Computed values

ordered Zr<sub>0.6</sub>Ti<sub>0.4</sub>N in I4/mmm, neutral Ti on the Zr site (Ti<sub>Zr</sub>) (site 2 of 2), calculated in a cell of 50 atoms; hybrid DFT (HSE06); DOS within ~0.4 eV of E<sub>F</sub> 0.339 states/eV per atom
(001)-oriented YPo surface in Fm-3m, 12.5 Å thick layer; hybrid DFT (HSE06); calculated electronic band gap 0.0 eV
(110)-oriented Al<sub>2</sub>NiTa surface in P4/mmm, 6.0 Å thick layer; DFT (r2SCAN); mean distance to the closest neighbouring atom 2.529 angstrom; vertical distance between the film's topmost and bottommost nuclei 4.141 angstrom; shortest interatomic distance 2.394 angstrom
Ti<sub>4</sub>GeN<sub>2</sub>O in Amm2; hybrid DFT (HSE06); average volume per atom 11 Å3/atom
ordered Cd<sub>0.2</sub>Hg<sub>0.8</sub>Se<sub>0.6</sub>Te<sub>0.4</sub> in Cm, neutral Te on the Se site (Te<sub>Se</sub>) (site 2 of 3), calculated in a cell of 30 atoms; hybrid DFT (HSE06); calculated E<sub>gap</sub> (HOMO-LUMO) 0.095 eV
(100)-oriented CoHfSi surface in I4/mmm, 3.7 Å thick layer; mBEEF; work function Φ 4.6 eV
Mo<sub>2</sub>Sm<sub>2</sub>C<sub>3</sub> in C2/m; hybrid DFT (HSE06); calculated electronic band gap 0.0 eV
LaSi<sub>2</sub>TaO<sub>8</sub> in I-4, neutral Ta on the Si site (Ta<sub>Si</sub>) (site 2 of 2), pure-element reservoirs, 24-atom supercell; DFT (r2SCAN); defect formation energy 1.6 eV
CaAg2In5 in Immm, Zn substituting for Ag, 1 in 6; hybrid DFT (HSE06); DOS within ~0.4 eV of E<sub>F</sub> 0.273 states/eV per atom
4Hb-TaS2 in P63/mmc, Sb substituting for Ta (site 1 of 2), 1 in 12; MS-PBEl; DOS within ~0.4 eV of E<sub>F</sub> 0.504 states/eV per atom
MnAl in Pm-3m; vdW-DF-cx; DOS within ~0.4 eV of E<sub>F</sub> 1.185 states/eV per atom; spin polarisation in the vicinity of the Fermi level -54.36 %; maximum atom-resolved spin moment 2.021 μB [experiment: MnAl (τ, P4/mmm): ordered moment 1.94 μB (for Mn)]
Sn5SSe4 in I4/mmm; DFT-PBEsol; bulk modulus B<sub>0</sub> 57 GPa
(100)-oriented CuNiNb<sub>6</sub> surface in I4/mmm, 9.3 Å thick layer; HISS; DOS within ~0.2 eV of E<sub>F</sub> 0.724 states/eV per atom
(100)-oriented In<sub>7</sub>Pd<sub>2</sub>Ca surface in I4/mmm, 9.2 Å thick layer; HSE12; work function Φ 4.1 eV
PdPt<sub>2</sub>La<sub>3</sub>Mg<sub>3</sub> in P-62m; hybrid DFT (HSE06); DOS within ~0.2 eV of E<sub>F</sub> 0.615 states/eV per atom
VAu<sub>2</sub>AgSe<sub>4</sub> in P-42m; TPSSh (remark: doubtful: it includes the strain energy of another functional's geometry); mixing energy relative to Au<sub>3</sub>VSe<sub>4</sub> and Ag<sub>3</sub>VSe<sub>4</sub> in the P-43m structure -1.897 meV/atom
lead(II) sulfide (PbS) in P6<sub>3</sub>/mmc, (11-20) slab, 8.1 Å thick layer; HSEsol; VBM depth below vacuum 4.9 eV [experiment: PbS (Fm-3m): ionisation energy 5 eV (photoemission threshold)]
(100)-oriented InK<sub>3</sub>Br<sub>4</sub> surface in I4/mmm, 6.5 Å thick layer; DFT (r2SCAN); surface energy 0.1 J/m2
ordered Sr<sub>0.25</sub>Ca<sub>0.75</sub>Pt<sub>2</sub> in Cm, Ba dopant on a Ca site (Ba<sub>Ca</sub>) (next to 1 Ca, 12 Pt and 3 Sr), on 1 of 9 sublattice sites; hybrid DFT (HSE06); DOS within ~0.4 eV of E<sub>F</sub> 0.459 states/eV per atom
(110)-oriented AlIrTaLi surface in F-43m, 15.1 Å thick layer; HISS; calculated electronic band gap 0.0 eV
(100)-oriented CuIr<sub>2</sub>Ta surface in I4/mmm, 4.0 Å thick layer; hybrid DFT (HSE06); DOS within ~0.2 eV of E<sub>F</sub> 0.573 states/eV per atom
Zn<sub>5</sub>Pd, (010)-oriented film, approximately 12 Å thick, with In on the outermost Zn sites; OFR2; work function Φ 3.7 eV
Zr6MnSn2 in P-62m, neutral Zr-on-Sn antisite, 27-atom cell; HISS; DOS within ~0.4 eV of E<sub>F</sub> 0.783 states/eV per atom
(010)-oriented ZnCa<sub>3</sub> surface in Pnma, 5.0 Å thick layer; DFT (r2SCAN); calculated electronic band gap 0.0 eV
Mo<sub>2</sub>WNbSi<sub>2</sub>Ge<sub>6</sub> in Imm2; WC (remark: doubtful: it includes the strain energy of another functional's geometry); mixing energy relative to WMoSiGe<sub>3</sub> and NbMoSiGe<sub>3</sub> in the Amm2 structure -1.392 meV/atom
Zn<sub>2</sub>MoTi<sub>2</sub>Zr in Cmmm; SevenNet-0 (machine-learned potential); average volume per atom 17 Å3/atom
HfZrAsP in P63mc, Sb substituting for P, 1 in 8; DFT (r2SCAN); substitution energy 2.7 eV
(110)-oriented In<sub>2</sub>RuMg surface in Cmcm, 9.7 Å thick layer; DFT (r2SCAN); mean distance to the closest neighbouring atom 2.624 angstrom; vertical distance between the film's topmost and bottommost nuclei 8.917 angstrom; shortest interatomic distance 2.431 angstrom
Li2RuSnO6 in Pnn2, (100) surface, 9.8 Å film; DFT (r2SCAN); conduction band minimum below the vacuum level 6.0 eV
Mg4Cu5Zn in P4/mmm, neutral Mg vacancy (8-fold site), 40-atom cell; DFT (r2SCAN); DOS within ~0.4 eV of E<sub>F</sub> 0.291 states/eV per atom
Nb<sub>4</sub>BaLi<sub>3</sub>O<sub>12</sub> in Im-3, neutral Nb monovacancy (V<sub>Nb</sub>), calculated in a cell of 40 atoms; DFT-PBEsol; DOS within ~0.4 eV of E<sub>F</sub> 0.734 states/eV per atom
(100)-oriented Ag<sub>3</sub>SiTe<sub>4</sub> surface in I-42m, 9.2 Å thick layer; hybrid DFT (HSE06) (remark: doubtful: the cells may differ in a second way, such as a distortion that only some of them made, so their differences needn't come from the stated change); work function Φ 4.5 eV